Simulation summary

## ruthenium monosilicide in Pnma, orthorhombic, on the lattice of PtSi
hybrid DFT (HSE06) results
remark: without LO-TO splitting
highest-frequency Γ mode without LO–TO splitting: 310 cm⁻¹

## Cs3F2H in P-3m1, trigonal
DFT (PBEsol) results
remark: doubtful
orientationally averaged effective hole mass (harmonic average): 7.585 mₑ